Formula; Space group; Case; Method; A_iso(¹³C) [MHz]; Dipolar ¹³C hyperfine coupling constant T (A∥ = a_iso + 2T) [MHz]; N↑ − N↓ in the atom's Voronoi cell [electrons]
4H-silicon carbide; P6_3mc, No. 186; vanadium-for-Si substitution complexed with a Ge-for-Si substitution, 4H polytype, charge 0, spin 1/2, on the hexagonal site of Si and the quasi-cubic site of Si, about Cs symmetry, nucleus: C with 2 Si at 1.86 Å, 1 Ge at 1.96 Å and 1 V at 1.98 Å, 1.98 Å from the atom with the most spin; DD-PBE0 on HSE06 geometries; -19.3; -1.08; -0.008